{"compound": "Y-substituted wurtzite GaN (16.7% cation-site substitution)", "system": "σ = 0, single SQS configuration, Ga40Y8N48", "method": "r2SCAN meta-GGA", "remark": "not checked against measurements", "lattice parameter a [angstrom]": 3.292, "unit-cell dimension along the c axis [angstrom]": 5.258}